compound & space group & case & theory & remark & result \\
\hline
Ru & P63/mmc & free-standing 0.7 nm thick (10-10) film, 6 atomic layers, both faces Ru-terminated and cut 0.78 Å above the next layer, with 8.7 Cl atoms/nm² adsorbed in an ordered layer on the top face & PBEsol on rescaled r²SCAN geometries & functionals differ widely on its moments & density of states at the Fermi energy per conductor atom 1.43 states/(eV atom) \\
F-43m InP with [S_P] = 1.2×10²¹ cm⁻³ (6.25% of P sites) & - & periodic doping, neutral charge state, lattice vectors held at pristine r2SCAN+rVV10 values, SOC off & HSE06 on r²SCAN geometries & not checked against measurements & number of free electrons per dopant atom 1; computed undoped band-gap energy E$_{g0}$ 1.389 eV \\
an isolated pair of neutral Cd and Hf atoms & - & lowest electronic state found, the interaction energy over the bare nuclei's repulsion & scalar-relativistic r²SCAN & not checked against measurements; lacks spin-orbit coupling, which matters here & screening function at r = 1.8 Å 0.000352; screening function at r = 2 Å 0.000178; screening function at r = 2.2 Å 8.23e-05; screening function at r = 2.4 Å 2.5e-05; screening function at r = 2.6 Å -4.71e-06; screening function at r = 2.8 Å -1.82e-05 \\
freestanding rutile-type TiO$_2$ (P42/mnm) nanosheet with (100) faces and a thickness of 6 cation layers & - & 2×2 slab, 3 NH replacing as many O per surface per 54 Å² cell & r²SCAN+rVV10 & not checked against measurements & mean bond length of N bound to 3 cations (inside the film) 1.90 Å; mean Bader charge of N bound to 3 cations (inside the film) -1.35 e \\
bare Cu(111) slab & - & reaction [C2H3O2]* + Hf(NMe2)4 → NMe2* + [C2H3O2]Hf(NMe2)3* (Hf(NMe2)4 = tetrakis(dimethylamido)hafnium) at a full inhibitor layer of acetic acid (bound by AcOH → C2H3O2* + ½ H2; 6.7 per nm²), 1.48 nm² surface unit cell & rev-vdW-DF2//r²SCAN+rVV10 & not checked against measurements; a lower path may exist; from a constrained structure, not a true saddle & saddle-point energy relative to the isolated reactants 2.47 eV; activation energy from the adsorbed state 2.93 eV \\
amorphous phase of In-Ga-Zn-O with 2:2:1 cation stoichiometry & - & In atom (with a share of the trapped electrons; neighbours O at 2.21, 2.21 and 2.26 Å; nearest metal In at 3.15 Å; 3.88 Å from the defect) at interstitial H (charge -1; as a hydroxyl; nearest metals In at 2.6 Å, In at 2.6 Å, In at 2.8 Å, Zn at 3.1 Å and In at 3.2 Å) & HSE06 ΔSCF on r²SCAN geometries & not checked against measurements; a learned potential made the glass; metals trap two of the electrons, and in HSE06 such forms are almost never as stable as charge +1; includes a lasting rearrangement of the glass; without the cell's charged background, about 0.2 eV higher per unit of positive charge & E$_B$(In 3d) − ⟨E$_B$(In 3d, defect-free film)⟩ -0.25 eV \\
CaPtIn2 & Cmcm & r2SCAN structure, axes a < c < b & PBEsol & - & ballistic conductance per unit area across the (001) plane 0.555 ×10¹⁵ S/m²; ballistic conductance per unit area across the (100) plane 0.502 ×10¹⁵ S/m²; ballistic conductance per unit area across the (010) plane 0.373 ×10¹⁵ S/m²; ballistic conductance per unit area across the (110) plane 0.489 ×10¹⁵ S/m²; ballistic conductance per unit area across the (101) plane 0.507 ×10¹⁵ S/m²; ballistic conductance per unit area across the (011) plane 0.525 ×10¹⁵ S/m² \\
the gas-phase reaction NiI2 + SiH4 → NiHI + SiH3I & - & - & PBE0-D3(BJ) & - & size of the imaginary frequency along the reaction coordinate at the transition state 117 cm⁻¹; r‡(Si···H), breaking 1.821 Å; r‡(Ni···I), breaking 2.559 Å; length of the incipient Ni-H bond at the first-order saddle point 1.564 Å; length of the incipient I-Si bond at the first-order saddle point 2.661 Å \\
gas-phase ion-pair formation e⁻ + SnMe(NH2)3 → Sn(NH2)3⁺ + CH3⁻ + e⁻ & - & - & r²SCAN-D4//ωB97X-D3(BJ) & not checked against measurements; a structure keeps a stray imaginary mode & reaction threshold energy from thermochemistry at 0 K 9.33 eV \\
ZnTe & F$\bar{4}$3m & Co_Zn at the (111) intrinsic stacking fault, charge state 0 & r2SCAN & not checked against measurements & segregation energy at the site closest to the fault plane (negative = bound) 0.023 eV; segregation energy at the lowest-energy site near the fault (negative = bound) 0.006 eV; Δγ per 1% of sites (dilute random solution estimate) 0.4 mJ/m² \\
the reaction MoO2* → MoO* + O* on Mo/Si-terminated tetragonal MoSi2(110) & - & - & rev-vdW-DF2 & this method missed its lab check & activation energy from the adsorbed reactant 1.41 eV \\
underdense amorphous InGaZnO$_4$ of density 5.53 g/cm³ & - & O atom (bonded to 2 In and 1 Ga; 2.78 Å from the defect) at an O vacancy (charge +2; the missing O was bonded to 2 In and 2 Ga; nearest metals In at 2.3 Å, Ga at 2.5 Å, In at 2.6 Å, Ga at 3.0 Å and Ga at 3.3 Å) & HSE06 on r²SCAN geometries & such values missed their lab check; a learned potential made the glass & electric quadrupole coupling constant C_Q of the O-17 nucleus 5.91 MHz \\
the gas-phase dissociation WCp(CO)2⁺ → WCp(CO) + CO⁺ & - & - & ωB97M-V//ωB97X-D3(BJ) & not checked against measurements; a ground state's spin is unsure & dissociation energy at 0 K 9.76 eV \\
amorphous phase of In-Ga-Zn-O with 2:3:1 cation stoichiometry & - & In atom (neighbours O at 2.04, 2.12, 2.16 and 2.49 Å; nearest metal Ga at 3.09 Å; 1.72 Å from the defect) with the most spin in its sphere at an O vacancy (charge +1; the missing O was bonded to 2 In and 1 Ga; nearest metals In at 1.7 Å, Ga at 1.8 Å, In at 2.5 Å, Ga at 2.9 Å and Zn at 3.0 Å) & r2SCAN & not checked against measurements; a learned potential made the glass; this method's Ga and In couplings were 30 to 70% too small in two measured radicals; the isotropic part lacks core polarization; this form is never the stable one in HSE06 & ¹¹⁵In isotropic hyperfine coupling constant 2129 MHz; principal hyperfine parameter A$_{ii}$ of ¹¹⁵In (smallest in magnitude) 2066 MHz; ¹¹⁵In A-tensor principal value (middle by absolute value) 2066 MHz; ¹¹⁵In HFCC (largest-magnitude principal component) 2253 MHz \\
Os & P6$_3$/mmc & one hydrogen atom captured by a single vacancy, H coordinated by 3 Os & r2SCAN & rough, from a coarse k-mesh & Ω$_{rel}$ -2.5 Å^3 \\
amorphous silicon nitride with 20 at.% incorporated H (SiN:H, simulated as Si$_{44}$N$_{62}$H$_{26}$) & - & reaction Si-H + NH3 → Si-NH2 + H2 of one molecule with one Si-H bond, at one 1.49 Å Si–H bond selected for a low product energy, attacked Si coordinated by 1 H and 3 N, leaving H by 1 Si & r²SCAN on r²SCAN+rVV10 geometries & barely checked against measurements; the glass is a bond-switching model; probably about 0.2 eV too low, to judge by coupled cluster on molecules & reaction barrier measured from the free molecule and the empty glass 2.25 eV; E$_{TS}$ − E(lowest state of the molecule beside the bond) 2.71 eV \\
SiOBr + F⁺ + 2e⁻ channel in the electron ionization of gas-phase SiOFBr & - & - & PBE0-D3(BJ)//ωB97X-D3(BJ) & not checked against measurements & reaction threshold energy from thermochemistry at 0 K 23.27 eV \\
Al(CH$_3$CH(CH$_2$)CH$_3$)2(acac) adsorbed on the Al/Co-terminated CoAl(110) surface & - & acac: acetylacetonate & detailed balance with unit sticking on optB88-vdW//rev-vdW-DF2 & the same calculation in rev-vdW-DF2 missed its lab check on binding energies & log10 of the thermal desorption rate constant k$_{des}$ in s⁻¹ at 200 °C -0.6; log10 of the thermal desorption rate constant k$_{des}$ in s⁻¹ at 300 °C 3.4; log10 of the thermal desorption rate constant k$_{des}$ in s⁻¹ at 400 °C 6.1 \\
gaseous TaCl4(acac)⁺ & - & doublet, cation of: (acetylacetonato)tetrachlorotantalum & ωB97X-D3(BJ) & - & maximum Hirshfeld spin population on a single Cl atom 0.01; Hirshfeld spin population on the acetylacetonato ligand 0.97 \\
rutile TiO2 with 2 Nd for Ti and 1 O vacancy in 16 formula units & - & lowest arrangement found, stress-free, space group P1, the ideal rutile cell's axes a ≤ b, single domain at 0 K and fixed strain & r²SCAN+rVV10 with PBEsol's Born charges and ε∞ & this method missed its lab check; the rutile cell is partly reconstructed; the rutile cell can't hold a distortion that may lower it; the cell is polar, so this may be a frozen ferroelectric's response; undoped rutile TiO2 comes out much too soft & mean static relative permittivity 67.9; static dielectric constant ε$_0$ in the a direction 43.9; static ε$_r$ along b 56.5; static dielectric constant along c 103 \\
ordered In$_{0.125}$Al$_{0.875}$N & Cm & Zr$_\text{Al}$ center, alloy with ordered site occupancy, 4b crystallographic site with 4 adjacent nitrogen atoms, 1.90 Å away on average & HSE06 & this method missed its lab check on levels & emission FWHM at 300 K for hole capture in charge state 0 0.62 eV \\
bare TiN(100) & - & reaction MoOCl4 → MoOCl3* + Cl* at a full inhibitor layer of butanethiol (bound by BuSH → C4H9S* + ½ H2; 5.6 per nm²), 1.78 nm² cell & r²SCAN+rVV10 & not checked against measurements; other bonds change too; the inhibitors move aside, over an unknown barrier; the reference layer relaxed to a lower form & E(adsorbed products) − E(separated reactants) -0.17 eV \\
gaseous Mo(C2H4)⁻ & - & quartet, anion of: (ethylene)molybdenum & PBE0-D3(BJ)//ωB97X-D3(BJ) & a ground state's spin is unsure & sextet energy relative to the quartet (without ZPE) -0.07 eV \\
AlAs & - & C$_\text{Al}$ center, neutral charge state, 1 unpaired electron, defect concentration 1 × 10²⁰ cm⁻³ & HSE06 (partly with r²SCAN force constants) + T-matrix and Boltzmann transport & the same calculation in r2SCAN missed its lab check; leaves out scattering by the defect's spin or reorientation; the change in the bonds probably reaches beyond the atoms calculated; from a small supercell, whose images affect the defect strongly & 200 K lattice thermal conductivity 76.6 W/mK; 400 K lattice thermal conductivity 42.7 W/mK; 600 K lattice thermal conductivity 29.5 W/mK \\
W atom dissolved interstitially in amorphous W$_{36}$Si$_{14}$N$_{50}$ & - & initial guess: largest voids, structure relaxed, mean across sites & r2SCAN & a learned potential made the glass & W Bader charge in the transition state for the lowest-barrier migration hop 1.42 e; Bader volume of W at the saddle point of the lowest-barrier hop 14.5 Å^3; local moment on the W atom at the top of the lowest migration barrier 0.1 Bohr magnetons; distance from W to its nearest atom at the easiest hop's saddle 1.95 Å \\
dissociative ionization of gas-phase AlH(OH)$_2$ by electron impact to give Al(OH)$_2$⁺ + H + 2e⁻ & - & - & ωB97M-V//ωB97X-D3(BJ) & not checked against measurements; a structure keeps a stray imaginary mode & reaction threshold energy from thermochemistry at 0 K 10.87 eV \\
quartz (SiO$_2$) & P3$_2$21 & Al$_\text{Si}$ center, charge 0, spin 1/2, about C1 symmetry, nucleus: O with 2 Si at 1.60 to 1.62 Å, 2.57 Å from the atom with the most spin & DD-PBE0 on HSE06 geometries & HSE06, which gave the structure, may spread the hole too far & isotropic part of the ¹⁷O hyperfine tensor -4.27 MHz; ¹⁷O anisotropic hfi parameter (A∥ − a)/2 -10.7 MHz; ¹⁷O NQCC -5.41 MHz; N↑ − N↓ in the atom's Voronoi cell 0.054 electrons \\
L12 PdCu$_3$ & Pm$\bar{3}$m & r²SCAN geometry & r²SCAN + SOC + Boltzmann transport with a constant relaxation time & the same calculation in r2SCAN missed its lab check on Hall coefficients for a constant mean free path & low-field Hall coefficient R$_0$ at T = 295 K -0.917 ×10⁻¹⁰ m³/C \\
amorphous Ga-Zn oxide (Ga:Zn = 2:1) & - & Ga atom (neighbours O at 1.81, 1.84, 1.87 and 1.91 Å; nearest metal Zn at 2.77 Å; 4.71 Å from the defect) at an O vacancy (charge +1; the missing O was bonded to 2 Ga and 1 Zn; nearest metals Zn at 1.9 Å, Ga at 2.1 Å, Ga at 2.3 Å, Ga at 3.5 Å and Zn at 3.8 Å) & r2SCAN & a learned potential made the glass; this form is never the stable one in HSE06 & site-projected s spin magnetisation (PAW sphere) 0.002 electrons; l = 1 projected spin population in the atom's PAW augmentation sphere 0.002 electrons; local d spin magnetization in the PAW sphere 0.001 electrons \\
substitutional Ti on the W site next to Se vacancy in freestanding 2H-WSe$_2$ monolayer & - & - & HSE06 & not checked against measurements & pairing energy for neutral defects (energy cost of separating the pair) 0.13 eV \\
reaction Si(GeH$_3$)(OH)$_2$-GeH$_3$ + HF + HCl (aq, Si-Ge cleavage, SiGe cluster model) & - & extra explicit H2O: 3, etchant: 1 mol/L, preassociated, mechanism: associative & ωB97M-V/SMD//B3LYP-D4 & this method missed its lab check & reactant complex (RC) electronic energy relative to infinitely separated reactants -47.9 kJ mol⁻¹; E$_{elec}$ rel. to isolated reactants (TS1, Si-F formation/H transfer) -7.7 kJ mol⁻¹; electronic energy of intermediate 1 (adduct) referenced to the infinitely separated reactants -25.8 kJ mol⁻¹; electronic energy of the second saddle point (Si-Ge breaking) relative to the separated-reactant asymptote -8.7 kJ mol⁻¹; E$_{el}$(INT2, bond cleaved, new group on the center) − E$_{el}$(separated reactants) -14.5 kJ mol⁻¹; electronic energy of the third transition state (2 hydrogen transfers) with respect to the isolated reactants -8.1 kJ mol⁻¹ \\
N at the coincidence interface of Ru(0001) with β-Si$_3$N$_4$(0001) & - & areal solute density 1/1.58 nm⁻², commensurate 25:3 surface cells, θ = 30°, ε(Si$_3$N$_4$) = 2.6%, 2.6% & r2SCAN & not checked against measurements; an idealized interface, with no sites tried inside the Si3N4; may not be fully relaxed; includes a transfer of charge that parted faces wouldn't have & free-surface segregation energy from an interstitial site in bulk Ru (negative if bound), solute on the Si$_3$N$_4$ fracture surface -0.22 eV \\